{"compound": "the aqueous cleavage of the Si-N bond of Si(NH2)2(OH)-N(SiH3)2 (a cluster model of silicon nitride) by HF with H3PO4", "system": "3 further explicit waters, etchant at 1 mol/L, its parts already together, associative path", "method": "PBE0-D3(BJ)/SMD//B3LYP-D4", "remark": "this method missed its lab check", "relative Gibbs energy of TS4 (Si-O bond breaking, 25 °C, separated reactants set to zero) [kJ/mol]": -49.2, "Gibbs free energy change from the separated reactants to the fourth intermediate (an adduct) at 25 °C [kJ/mol]": -73.9, "Gibbs energy of the fifth transition state relative to the separated reactants (Si-O forms, 25 °C) [kJ/mol]": -44.9, "G_rel of the 5th intermediate (adduct, T = 25 °C, referenced to separated reactants) [kJ/mol]": -73.0, "Gibbs energy of the sixth transition state relative to the separated reactants (2 H transfers, 25 °C) [kJ/mol]": -50.1, "free energy of the sixth intermediate, an adduct, with respect to the isolated reactants at 25 °C [kJ/mol]": -69.9}